Computed values

CaSbO2Cl (space group P2_1/m) was studied in PBEsol, where its computed smallest direct gap equals 3.780 eV.
Within rev-vdW-DF2, Rb2KTlI4 (space group P2/m) (ε_[100] = +2.4%, uniaxial) is found to have a computed smallest direct gap of 3.398 eV.